DFT results

At the DFT-HSE06 level, N_C near the interface of SiO$_2$ with the polar (0001) and (000-1) faces of 4H-SiC (in 4H-SiC at a depth of 1.5 Å from its Si-face (0001) interface with SiO$_2$ (no. 1), 4 Si in the site's first shell) (remark: one site in one model; this method missed its lab check) shows a transition level above valence band of 4H-SiC (+1/0) of 3.09 eV, a transition level below conduction band of 4H-SiC (+1/0) of 0.05 eV, a transition level above valence band of amorphous SiO2 (+1/0) of 5.25 eV and a transition level below conduction band of amorphous SiO2 (+1/0) of 2.22 eV.